DFT results

At the r2SCAN+rVV10 level, P₂Te₃ [P2₁/c] shows a density of 4.97 g/cc, a decomposition energy (negative if stable) of 125 meV/atom and a crystal binding energy relative to isolated atoms of 2.80 eV atom⁻¹. At the r²SCAN level, Rh₃CaGe₂(121) [Imma] shows an E_vac − E_F of 4.34 eV. At the PBEsol level, the (116) surface of Ac3Ni4Rh2B6C3 [I4/mmm] (no spin) shows a surface formation energy of 1.35 J m-2. According to HSE06, as a correction to r2SCAN+rVV10, SiAsSe(001) [Pnna] (against: water) has a HSE06 ionization potential of 5.95 eV and an EA (HSE06) of 3.35 eV. At the evGW0 level, NiFeZr₂Sb₂ [I4̄2d] shows a calculated band gap E_g of 0.63 eV. At the r2SCAN+rVV10 level, CoWP(112) [Pnma] (spin-paired calculation) shows a surface formation energy of 2.32 J m-2. According to r²SCAN, La2CdAsP3 [P21] has a volume of 24.5 Å3/atom. According to NEVPT2, Sc₂Ba₂O₅ [Pc] has a vertical excitation energy to the ⁴T2 state of Cr(III) of 1.79 eV and a Cr³⁺ ⁴T1(F) band energy of 2.83 eV.